Computed values

formula; symmetry; case; functional; remark; result; expt.
CdHOBr; P63mc; -; LAK; -; volume 17.0 Å³/atom; -
MoN2; P63/mmc, hexagonal; uniaxial strain ε = +2.4% along [1-100]; r²SCAN; -; volume 9.6 Å³/atom; -
ScAlB4; P6/mmm, hexagonal; 1:1 superlattice; r²SCAN; -; volume 9.2 Å³/atom; -
Rb2CdCl2Br2; I4/mmm, tetragonal; -; r²SCAN+D3(BJ)-ATM; -; formation energy -1.88 eV/atom; -
Rb2H2S; C2/c, monoclinic; -; LDA; -; volume 21.3 Å³/atom; -
InSb3SSe5; Cm, monoclinic; -; optB88-vdW; doubtful: it includes the strain energy of another functional's geometry; formation energy -0.32 eV/atom; -
Mg3Sr; Fm-3m, cubic; -; PET-OMAD-S (machine-learned potential); -; volume 27.5 Å³/atom; -
wurtzite ZnS; P63mc, hexagonal; -; M06-2X; -; theoretical smallest direct gap 6.166 eV; band gap 3.91 eV (2H, 2 K, gap at Gamma)